Computed values

| Formula | Symmetry | Functional | ΔEf [eV per atom] | measured |
|---|---|---|---|---|
| tetragonal Rh2VSn | I4/mmm | rev-vdW-DF2 | -0.40 | - |
| α-CoI2 | P-3m1 | HSE06, corrected for spin-orbit coupling | -0.59 | formation enthalpy = -21 kcal/mol (CdI2 type, 298 K) |
| zincblende InSb | - | optB86b-vdW | -0.07 | formation enthalpy = -30.5 kJ/mol, or -0.158 eV/atom (zincblende, 300 K) |
| cubic Laves phase HoIr2 | - | OFR2 | -0.87 | - |
| rhombohedral Na2SrGeS4 | R3c | OFR2 | -1.26 | - |
| AgAuTe4 | P2/c | HSE06+D3 | -0.07 | - |
| monoclinic ICl | P2_1/c | BEEF-vdW, with its ensemble's spread | -0.23 | formation enthalpy = -8.4 kcal/mol (298 K) |
| orthorhombic IrS2 | Pnma | rev-vdW-DF2 | -0.47 | formation enthalpy = -34.6 kcal/mol, or -0.5 eV/atom (298 K) |
| orthorhombic CsPbBr3 | Pnma | revPBE+D3 | -1.32 | - |
| C15 NbCo2 | - | PBE0 | 0.00 | formation enthalpy = -13.7 kcal/mol (298 K) |
| Ru2Si3 | Pbcn | PET-OMat (a learned potential that was trained on PBE), at its own relaxed structure and not DFT's | -0.58 | - |
| tetragonal MnGeP2 | I-42d | r2SCAN0 | -0.35 | - |